First-principles data

With DFT (r2SCAN), we obtain for an O atom (bonded to 1 In, 1 Ga and 1 Zn; 2.87 Å from the defect) at interstitial H (charge -1; as a hydroxyl; nearest metals Zn at 2.2 Å, Zn at 2.3 Å, In at 2.5 Å, Zn at 2.7 Å and Zn at 2.9 Å) in amorphous In-Ga-Zn-O (In:Ga:Zn = 1:1:4) (remark: not checked against measurements; a learned potential made the glass; metals trap two of the electrons, and in HSE06 such forms are almost never as stable as charge +1; includes a lasting rearrangement of the glass; without the cell's charged background, about 0.2 eV higher per unit of positive charge; with the core hole its sign may differ) an initial-state O 1s binding energy relative to the average for oxygen in the defect-free film of -0.57 eV and an O 1s BE shift (initial state only, same atom, defective minus pristine) of -0.12 eV. Calculations on a Zn atom (bonded to 4 O; 3.49 Å from the defect) at an O vacancy holding one H (charge -1; as H on metal; the missing O was bonded to 3 In; nearest metals In at 1.4 Å, In at 2.1 Å, In at 2.3 Å, Zn at 2.9 Å and Zn at 3.3 Å) in amorphous In-Ga-Zn-O (In:Ga:Zn = 4:2:3) with HSE06 on r2SCAN geometries (remark: such values missed their lab check; a learned potential made the glass; it may ionize in a larger cell; metals trap two of the electrons, and in HSE06 such forms are almost never as stable as charge +1) yield a nuclear quadrupole coupling constant C_Q of ⁶⁷Zn of -31.3 MHz.